Calculated properties

## trigonal Zn2SrAs2 (#164)
a fit to the RPA's screening (on r2SCAN's bands) results
inverse range of the screening: 1.23 Å⁻¹

## NaGaO2 (Pna21)
a fit to the RPA's screening (on r2SCAN's bands) results
inverse range of the screening: 1.31 Å⁻¹

## orthorhombic MoRbSbO6 (#46)
a fit to the RPA's screening (on r2SCAN's bands) results
inverse range of the screening: 1.31 Å⁻¹

## cubic antiperovskite Li3OCl
a fit to the RPA's screening (on r2SCAN's bands) results
inverse range of the screening: 1.31 Å⁻¹

## orthorhombic Ti3GeO8 (#65)
a fit to the RPA's screening (on r2SCAN's bands) results
inverse range of the screening: 1.46 Å⁻¹

## aragonite-type LaBO3
a fit to the RPA's screening (on r2SCAN's bands) results
inverse range of the screening: 1.44 Å⁻¹

## chalcopyrite GaAgSe2 (#122)
a fit to the RPA's screening (on r2SCAN's bands) results
inverse range of the screening: 1.21 Å⁻¹

## B3 CaSe
a fit to the RPA's screening (on r2SCAN's bands) results
inverse range of the screening: 1.12 Å⁻¹

## Gd2S3-type Sc2O3 (Pnma)
a fit to the RPA's screening (on r2SCAN's bands) results
inverse range of the screening: 1.49 Å⁻¹

## orthorhombic Zn2BaO3 (#71)
a fit to the RPA's screening (on r2SCAN's bands) results
inverse range of the screening: 1.43 Å⁻¹

## trigonal CaSiTeO6 (#149)
a fit to the RPA's screening (on r2SCAN's bands) results
inverse range of the screening: 1.46 Å⁻¹

## BiAl2S4 (P4/nnc)
a fit to the RPA's screening (on r2SCAN's bands) results
inverse range of the screening: 1.18 Å⁻¹

## tetragonal Zn2CdMgSe4 (#121)
a fit to the RPA's screening (on r2SCAN's bands) results
inverse range of the screening: 1.19 Å⁻¹

## LiNbO3-type ZnSnO3 (R3c)
a fit to the RPA's screening (on r2SCAN's bands) results
inverse range of the screening: 1.46 Å⁻¹

## rhombohedral Ca3P2O8 (#166)
a fit to the RPA's screening (on r2SCAN's bands) results
inverse range of the screening: 1.50 Å⁻¹

## trigonal ordered Mg0.5Zn0.5O (#156)
a fit to the RPA's screening (on r2SCAN's bands) results
inverse range of the screening: 1.36 Å⁻¹

## β-Ga2O3 (#12)
a fit to the RPA's screening (on r2SCAN's bands) results
inverse range of the screening: 1.46 Å⁻¹

## chalcopyrite SnMgAs2 (#122)
a fit to the RPA's screening (on r2SCAN's bands) results
inverse range of the screening: 1.13 Å⁻¹

## orthorhombic InLaS3 (#62)
a fit to the RPA's screening (on r2SCAN's bands) results
inverse range of the screening: 1.32 Å⁻¹

## triclinic TaSbO4 (#2)
a fit to the RPA's screening (on r2SCAN's bands) results
inverse range of the screening: 1.34 Å⁻¹

## Ca4Al2Si2O11 (R-3c)
a fit to the RPA's screening (on r2SCAN's bands) results
inverse range of the screening: 1.47 Å⁻¹

## YAlO3 (Pnma)
a fit to the RPA's screening (on r2SCAN's bands) results
inverse range of the screening: 1.49 Å⁻¹

## stannite-type CdCu2SiTe4
a fit to the RPA's screening (on r2SCAN's bands) results
inverse range of the screening: 1.18 Å⁻¹

## monoclinic MoPb3O6 (#15)
a fit to the RPA's screening (on r2SCAN's bands) results
inverse range of the screening: 1.26 Å⁻¹